PBEsol gives Si2 Ta5 V1 [P4̄m2, No. 115] a volume per atom of 15.7 Å^3/atom.